First-principles data

[rigid-ion Morse (force field)] tetragonal BaCu2O2 (barium copper oxide) (I41/amd), (001) biaxial strain, ε = +3% (remark: doubtful: it relaxed to a cell whose proportions differ from the given one's by over 8%): energy relative to the unstrained cell = 6.296 meV/atom, mean in-plane stress, positive in tension = 1.944 GPa
[PBEsol] SrMg2As2O8 (R-3): volume = 12.1 Å³ per atom
[PET-OMat-S (machine-learned potential)] Co2Hf3Ge4 (C2/m) (remark: without LO-TO splitting): highest zone-center phonon frequency = 306 cm⁻¹
[HSE12s] hexagonal La-Y-Ni-Ga compound LaYNi4Ga2 (P-6m2): volume = 17.1 Å³ per atom
[r²SCAN] HfPd8 (I4/mmm), +2% uniaxial strain along [001]: lattice constant a = 8.294 Å, lattice constant c = 4.026 Å, density = 12.35 g/cm³, mean distance to the nearest neighbour = 2.752 Å, shortest distance from Pd to its first shell of neighbours = 2.748 Å, longest distance from Pd to its first shell of neighbours = 2.823 Å
[PBEsol] monoclinic PdPt2PTe (P21/m): computed band gap = 0.00 eV
[HSE06] Ga2Al6N4Sb3As (Cm): density of states within about 0.4 eV of the Fermi level = 0.168 states/eV per atom
[PBEsol] PtRhNiAl3 (P4mm): computed band gap = 0.00 eV
[PBEsol] rhombohedral Pb3CdTe4 (lead cadmium telluride) (R-3m): volume = 31.7 Å³ per atom
[HSE06] Ag3SiTe4 (I-42m): computed band gap = 0.00 eV
[r²SCAN] tetragonal Ag-Cu-Al compound Ag4Cu3Al (I4/mmm), +1.2% [001] uniaxial strain: lattice constant a = 3.938 Å, lattice constant c = 15.29 Å, density = 9.088 g/cm³, mean distance to the nearest neighbour = 2.727 Å, shortest distance from Ag to its first shell of neighbours = 2.715 Å, longest distance from Ag to its first shell of neighbours = 2.785 Å
[LDA] Fe3Co3Ni4 (P3m1) (remark: doubtful: it includes the strain energy of another functional's geometry): formation energy = 0.04 eV per atom